Calculated properties

r²SCAN+rVV10 predicts that PtAuSn$_{2}$ (#164) has a ρ$_{calc}$ of 12.34 g/cm³, a formation energy with respect to competing phases of 10 meV atom⁻¹, an atomisation energy per atom of 4.58 eV per atom and a N(E$_{F}$) of 0.44 per eV per atom.
r²SCAN+rVV10 predicts that Zn15GeF32 (Cmmm) (no spin) has a ρ$_{calc}$ of 4.93 g/cm³ and an atomisation energy per atom of 3.75 eV per atom.
DFT-r2SCAN predicts that NaNi$_{2}$SnTe$_{2}$ (#194) has a ρ$_{calc}$ of 6.58 g/cm³, a formation energy with respect to competing phases of 19 meV atom⁻¹, an atomisation energy per atom of 3.48 eV per atom and a N(E$_{F}$) of 0.35 per eV per atom.
DFT-r2SCAN gives HeCaSc$_{4}$Ru$_{6}$As$_{6}$ (#160) (spin-paired calculation) a ρ$_{calc}$ of 7.24 g/cm³, an atomisation energy per atom of 4.70 eV per atom and a N(E$_{F}$) of 0.563 per eV per atom.